Cu11 Ru1 (C2/m) was studied in DFT (PBEsol), where its bulk modulus K equals 179 GPa.